DFT results

Calculations on B9C2N9 (space group P1) with hybrid DFT (HSE06) yield a theoretical band gap of 3.5 eV.

With DFT (r2SCAN), we obtain for Dy₂IrAg(331) (space group Fm3̄m) a surface energy of 1.2 J/m².